| Crystal | System | Functional | Remark | Result |
|---|---|---|---|---|
| Ru(0001) (clean surface) | Cl atom (bonded to 3 Ru of the surface) of the adsorbed product of the step TaCl5 → TaCl4* + Cl*, at a coverage of 0.99/nm² | r2SCAN on r2SCAN+rVV10 geometries | the product may have lower forms | Bader atomic charge q(Cl) in the electronic ground state -0.46 e; Bader charge of Cl with the core hole (hole charge included) -0.02 e; Bader electrons gained by the adsorbate upon core-hole creation (overestimates the charge transfer) 0.64 |
| single Cl atom inserted into amorphous Ta$_{36}$Si$_{14}$N$_{50}$ | in one cell, at the most stable site, with nearby atoms Ta 2.62, Ta 2.82, Si 2.86, N 2.87, N 2.89, N 2.90, Ta 2.95, Ta 2.97, Ta 3.25 Å away | r2SCAN | a most stable site has a host atom moved to another place, and a lower one may have been missed; a learned potential made the glass | partial charge on chlorine from Bader analysis -0.73 e; approximate partial volume of Cl 0.7 Å^3; maximum host-atom displacement (Si atom) 1.96 Å |